Simulation summary

Formula & Space group & System & Theory & Remark & Result \\
\hline
alpha-quartz SiO2 & P3221 & interstitial Fe, net spin 3 μB at charge -1 and 2 μB at charge -2, in a metastable form at charge -1 & DD-r2SCAN & such values missed their lab check & full width at half maximum of the emission band at 0 K for hole capture at charge -2 0.54 eV \\
monoclinic zirconium(IV) oxide & P2$_1$/c, monoclinic & In at an interstitial site, in the lowest-energy configuration along its migration path & DFT (r2SCAN) & a rival form or path lies close; not checked against measurements & lowest principal value of the force dipole tensor at defect charge q = +1, Fermi level at the top of the valence band (positive when it dilates the crystal) 10.4 eV; intermediate principal value of the elastic dipole tensor (positive = expansive) for charge state +1, Fermi level at the VBM 20.9 eV; elastic dipole tensor, max. principal value (q = +1, E$_F$ at VBM, > 0 for expansion) 27.6 eV \\